Calculated properties

side-chain bond scission in cyclo[C(C(CH2)(CH3))CHCHC(CH3)CHCH]* to form cyclo[C(C(CH2)2)CHCHC(CH3)CHCH]* and H* on Ru(10-15)
functional: r²SCAN+rVV10//rev-vdW-DF2
remark: not checked against measurements
reaction energy (each species adsorbed separately): -0.47 eV

HCOOH(ads) → COOH(ads) + H(ads) on Mo(110) at an O precoverage of 10.7 nm⁻², 1.12 nm² cell
functional: optB88-vdW//rev-vdW-DF2
remark: not checked against measurements; the layer rearranges into a lower form than its reference; the layer has a lower arrangement that the search missed
reaction energy (each species adsorbed separately): -0.52 eV